Simulation summary

Crystal & Symmetry & System & Method & Remark & Result \\
\hline
O_i point defect near the interface of a-SiO$_2$ on a-InGaZnO$_4$ & - & on the a-SiO$_2$ side, 1.8 Å from interface 1, bonds to Si: 2 at charge +2, 2 at charge -2 & HISS & one site in one model; a metastable level in HSE06; the same calculation in HSE06 missed its lab check & transition level above valence band of amorphous InGaZnO4 (0/-1) 2.77 eV; transition level above valence band of amorphous InGaZnO4 (-1/-2) 2.71 eV \\
splitting of adsorbed Ta(CH$_3$O)$_5$(NH$_3$) into adsorbed Ta(CH$_3$O)$_5$(NH$_2$) and one hydrogen adatom on the nitrogen-terminated (10$\bar{1}$1) plane of epsilon-phase TaN & - & - & harmonic transition-state theory on optB88-vdW//rev-vdW-DF2 & the same calculation in rev-vdW-DF2 missed its lab check on barriers; the barrier may be too low, as DFT didn't follow the whole path & log10 of the forward rate constant in s⁻¹ (200 °C) 1.5; log10 of the forward rate constant in s⁻¹ (300 °C) 3.5; log10 of the forward rate constant in s⁻¹ (400 °C) 4.9; log10 of the backward rate constant in s⁻¹ (300 °C, per site at unit coverages) 0.2 \\
PtAl$_2$ & Fm$\bar{3}$m & C1 (fluorite) structure, hydrostatic pressure held at 8 GPa, pulled along [111] with the remaining stresses relaxed to that hydrostatic state, stress and strain zeroed after pressurization & r2SCAN & - & true tensile stress (at 1% tensile strain) 1.39 GPa; true tensile stress (at 2.5% tensile strain) 3.22 GPa; true tensile stress (at 5% tensile strain) 6.44 GPa; true tensile stress (at 7.5% tensile strain) 9.31 GPa \\
monoclinic HfO$_2$ & P2$_1$/c & ($\mathrm{Ca_{Hf}}$–$\mathrm{Si_{Hf}}$) defect complex, charge -1, spin 1/2, about C1 symmetry, nucleus: Si with 5 O at 1.67 to 1.84 Å, part of the defect, 1.73 Å from the atom with the most spin & HSE06 & this charge is never the stable one; the isotropic part lacks core polarization & principal ²⁹Si hyperfine value (smallest in size) 19.1 MHz; principal ²⁹Si hyperfine value (middle in size) 20.2 MHz; principal ²⁹Si hyperfine value (largest in size) 20.8 MHz \\
otherwise hydrogen-terminated 4H-SiC(11$\bar{2}$0) surface & - & reaction CH3Cl(g) → CH3* + Cl* (dissociative adsorption; CH3 goes to the C atom and Cl to the Si atom) at two bonded surface atoms (bare Si and bare C), calculated in a cell of 1.07 square nanometers & r²SCAN+rVV10 & this method missed its lab check on barriers & activation barrier (from the adsorbed state) 0.72 eV; transition-state energy (relative to the separated reactants) 0.01 eV; reverse barrier 3.62 eV \\
isolated Ag atom dissolved in a-SiO$_2$ (OH:Si = 1:6) & - & q = +1, E$_F$ = E$_g$/2 above the VBM, average of the lowest-energy sites of all cells & r²SCAN+rVV10 on r²SCAN geometries & not checked against measurements; the glass is a bond-switching model & solution energy (against bulk Ag) 1.20 eV; solution energy (against a free Ag atom) -1.97 eV \\
antimonselite (Sb$_2$Se$_3$) & - & $\mathrm{As_{i}}$ center & DD-RSH-CAM & a lower state may be missing; a charge may not be stable; this method missed its lab check & transition level above valence band (-1/-3) 1.27 eV; transition level below conduction band (-1/-3) 0.11 eV \\
W(110) with 0.9 F/nm² on the terrace & - & etch step *WO2F + *F → WO2F2(g) (the W is an adatom, and takes F from the terrace), simulation cell with a 1.13 nm² cross-section parallel to the surface & RPBE//r²SCAN+rVV10 & not checked against measurements; a higher saddle may lie on the way; the saddle may be that of another motion & activation barrier 0.09 eV; reverse barrier (from the adsorbed products) 0.12 eV; overall barrier (largest rise from any state to a later one, desorption included) 2.51 eV \\
quartz (SiO$_2$) & P3$_2$21 & ($\mathrm{Sn_{Si}}$–$\mathrm{Sn_{Si}}$) defect complex, charge -1, spin 1/2, about C1 symmetry, nucleus: Si with 4 O at 1.59 to 1.62 Å, 4.89 Å from the atom with the most spin & DD-PBE0 on HSE06 geometries & a lower, rearranged state exists; the isotropic part lacks core polarization & isotropic ²⁹Si hyperfine coupling a -20.5 MHz; axial ²⁹Si hyperfine coupling b (A∥ = a + 2b) -1.38 MHz \\
TiAl$_3$ & I4/mmm & $\mathrm{Sc_{Al}}$ center, most stable of the symmetry-inequivalent sites & PBEsol on r²SCAN geometries & not checked against measurements & solution energy (against bulk Sc and bulk Al) 0.49 eV \\
InGaZnO4 (R3m) with La on 11.1% of the In sites (1.4×10²¹ cm⁻³) & - & crystal with Ga and Zn in separate layers, periodic array of neutral dopants, at the undoped r2SCAN lattice, no spin-orbit coupling & LAK on r²SCAN geometries & not checked against measurements & dopant scattering potential for electrons (rms matrix element times cell volume, between states 0.73 Å⁻¹ apart and 1.51 eV from the band edge) 18 eV Å³ \\
bare Al(111) & - & ordered monolayer of the phosphonic acid C6H7O3P (R-PO(OH)2 → RPO3H* + ½ H2, R = phenyl), 4.15 molecules per nm², 2 per cell & rev-vdW-DF2 & not checked against measurements & work function of the uncoated surface 4.23 eV \\
single W adatom on Cu(100) with 0.25 ML Pd substituted into the top layer & - & - & RPBE & the same calculation in r2SCAN+rVV10 missed its lab check on metal adatoms; functionals disagree on its spin; the added element's arrangement is assumed & adsorption energy from the free atom (negative if bound) -3.128 eV \\
cubic GaAs & - & $\mathrm{Cr_{Ga}}$ center, charge 0, spin 3/2, about C3v symmetry, nucleus: Ga with 4 As at 2.45 to 2.47 Å, 3.99 Å from the atom with the most spin, mean of 6 alike & HSE06 & the isotropic part lacks core polarization & isotropic ⁶⁹Ga hyperfine coupling a 21.0 MHz; axial ⁶⁹Ga hyperfine coupling b (A∥ = a + 2b) 0.32 MHz \\
hexagonal wurtzite Al$_{0.67}$Sc$_{0.33}$N(0001) slab between the Ti-terminated (111) surfaces of two TiN electrodes shorted together & - & 8 cation planes thick, ordered alloy with zigzag chains of the rarer cation, rock-salt TiN strained to fit the film, single domain, with 1/3 O added for each outermost cation at its top interface, polarized away from the top interface & r²SCAN+rVV10 & not checked against measurements; the electrode is strained by up to 5.6%; an interface reacted; sensitive to spin; carriers spilled into the film in r2SCAN+rVV10, so barriers and fields reflect a pinned band edge, not the interface & shift of the top interface's electron barrier from the stoichiometric interface's -0.96 eV \\
pristine α-Al$_2$O$_3$(0001) & - & ordered monolayer of the carboxylic acid C8H8O2 (R-COOH → RCOO* + H*, R = benzyl, H* on a surface anion), molecular coverage 5.11 nm⁻², 2 per periodic cell & BEEF-vdW on rev-vdW-DF2 geometries & this kind of calculation missed its lab check; such changes were mostly too negative; includes a rearrangement of the surface & change in work function on coating (the step in the vacuum level, with no band bending) -0.76 eV \\
bare hexagonal La2O3(0001) & - & etch step SF4(g) → F (on 3 La) + SF3 (on 2 La and 1 O), with the surface's La-O formed (SF4 breaking its S-F bond), 1.20 nm² cell & rev-vdW-DF2//r²SCAN+rVV10 & not checked against measurements; the adsorbed state is a chemically bound adduct; the path starts from an adduct & adsorption energy before reaction (negative if bound) -1.35 eV \\
InAs (110) surface, otherwise clean & - & reaction CH3* + H* → CH4(g) (recombinative desorption) at two bonded surface atoms (In-CH3 and As-H), cell cross-section 1.57 nm² parallel to the surface & r²SCAN+rVV10 & - & Bader charge of the reacting As atom at the transition state -0.62 e; Bader charge of the reacting In atom at the transition state 0.91 e; Bader charge of the reacting H atom at the transition state 0.02 e; Bader charge of the reacting C atom at the transition state -0.38 e \\
GaN & P6$_3$mc & Ga-site Be at an a-type TED, Burgers vector 1/3⟨11-20⟩, line along [0001], glide plane (1-100), core structure: 8 ring, one defect per 10.4 Å of line & HSE06 on r²SCAN geometries & the same calculation in r2SCAN missed its lab check in Si & binding energy to the dislocation (positive if they attract, charge -1) 1.87 eV \\
CH3CH2O adsorbed on Rh(111) precovered with 1.3 hfac per nm² & - & 1.57 nm² cell, hfac: hexafluoroacetylacetonate & rev-vdW-DF2 & - & net Bader charge on the adsorbate -0.33 e; work function change on adsorption -0.33 eV; highest harmonic wavenumber of the adsorbate 3012 cm-1 \\
amorphous ternary oxide containing indium and zinc in a mole ratio of 1 to 1 & - & Zn atom (bonded to 4 O; 2.70 Å from the defect) at interstitial H (charge -1; as H on metal; nearest metals Zn at 1.6 Å, In at 2.0 Å, In at 2.7 Å, Zn at 2.7 Å and Zn at 2.8 Å) & LAK on r²SCAN geometries & such values missed their lab check; a learned potential made the glass; usually not the lowest form at this charge; includes a lasting rearrangement of the glass & quadrupole coupling C_Q of ⁶⁷Zn 33.5 MHz \\
amorphous In-Ga oxide (In:Ga = 3:1) & - & O atom (bonded to 1 In and 2 Ga at 1.83 to 2.15 Å), defect-free, quenched sample 8 & r²SCAN with semicore states & such values missed their lab check; a learned potential made the glass & quadrupole coupling C_Q of ¹⁷O 4.90 MHz \\
reaction Ir(hfac)(CO)2(g) + 1/4 CH3OH(g) → Ir(s) + Hhfac(g) + 9/4 CO(g) & - & Hhfac: hexafluoroacetylacetone (enol), hfac: hexafluoroacetylacetonate & rev-vdW-DF2 & this method missed its lab check, putting depositions too far uphill & electronic reaction energy 1.48 eV; reaction free energy with each gas at 1 bar (200 °C) -0.14 eV; reaction free energy with each gas at 1 bar (300 °C) -0.44 eV; reaction free energy with each gas at 1 bar (400 °C) -0.74 eV \\
amorphous 3:2:1 indium-gallium-zinc oxide & - & 12 Zn atoms, quenched sample no. 8, free of defects & r2SCAN & not checked against measurements; a learned potential made the glass & standard deviation over atoms of the initial-state Zn 1s shift 0.29 eV; lowest initial-state Zn 1s binding-energy shift (relative to their mean) -0.73 eV; highest initial-state Zn 1s binding-energy shift (relative to their mean) 0.35 eV \\